Simulation summary

formula & symmetry & theory & maximum first-shell Cu–neighbour separation r$_{max}$ [Å] \\
\hline
CuWO4 & P-1 & PBE & 1.995 \\